{"compound": "HgSc4As4Se", "space_group": "R3m", "method": "r2SCAN meta-GGA", "m_e* [mₑ]": 3.15}
{"compound": "LiYSrSe3", "space_group": "Cmcm", "method": "r2SCAN meta-GGA", "m_e* [mₑ]": 0.48}
{"compound": "TlYSe3", "space_group": "R3m", "method": "HLE16", "m_e* [mₑ]": 0.25}
{"compound": "Y2CuAgSe4", "space_group": "Cm", "method": "AK13", "remark": "doubtful", "m_e* [mₑ]": 1.12}
{"compound": "Y2In2Se3S3", "space_group": "P1", "method": "DFT (PBEsol)", "m_e* [mₑ]": 0.32}
{"compound": "GaYO3", "space_group": "R-3c", "method": "HISS", "m_e* [mₑ]": 0.53}
{"compound": "La4O4BrClI2", "space_group": "I4mm", "method": "AM05", "remark": "doubtful: it relaxed to a cell whose proportions differ from the given one's by over 8%", "m_e* [mₑ]": 0.98}
{"compound": "Al2NP", "space_group": "Cm", "method": "r2SCAN meta-GGA", "m_e* [mₑ]": 0.41}
{"compound": "Zn2SrO3", "space_group": "Immm", "method": "r2SCAN meta-GGA", "m_e* [mₑ]": 0.30}
{"compound": "ordered Sr0.8Ca0.2Te", "space_group": "I4/mmm", "method": "r2SCAN+SOC", "remark": "doubtful", "m_e* [mₑ]": 0.36}
{"compound": "MgNb2O6", "space_group": "C2/m", "method": "DFT (PBEsol)", "remark": "doubtful", "m_e* [mₑ]": 1.60}
{"compound": "Na3SH", "space_group": "Pm-3m", "method": "r2SCAN meta-GGA", "m_e* [mₑ]": 0.39}
{"compound": "MgBa2Se2I2", "space_group": "I4/mmm", "method": "DFT (PBEsol)", "m_e* [mₑ]": 0.44}
{"compound": "SbGaSO6", "space_group": "P312", "method": "DFT-LDA", "m_e* [mₑ]": 0.65}
{"compound": "Ca3SrO4", "space_group": "Cmmm", "method": "DFT (PBEsol)", "remark": "doubtful", "m_e* [mₑ]": 0.55}
{"compound": "AlAuS2", "space_group": "R-3m", "method": "r2SCAN meta-GGA", "m_e* [mₑ]": 0.32}
{"compound": "CdZn4Se2Te3", "space_group": "R3m", "method": "r2SCAN meta-GGA", "m_e* [mₑ]": 0.12}
{"compound": "GeSbO2I", "space_group": "I4mm", "method": "DFT (PBEsol)", "m_e* [mₑ]": 0.26}
{"compound": "Mg3Ba3Sb2AsH3", "space_group": "R3", "method": "WC", "m_e* [mₑ]": 0.28}
{"compound": "CdPb2SSe2", "space_group": "P-3m1", "method": "TM", "m_e* [mₑ]": 0.16}
{"compound": "ZnIn2SnP4", "space_group": "I-42m", "method": "DFT (PBEsol)", "m_e* [mₑ]": 0.06}
{"compound": "BaAsH", "space_group": "R3m", "method": "GLLB-SC", "m_e* [mₑ]": 0.45}
{"compound": "LaSc2Ga2N5", "space_group": "R-3m", "method": "DFT (PBEsol)", "m_e* [mₑ]": 0.43}
{"compound": "ordered SnP0.5As0.5", "space_group": "R3m", "method": "r2SCAN meta-GGA", "m_e* [mₑ]": 0.41}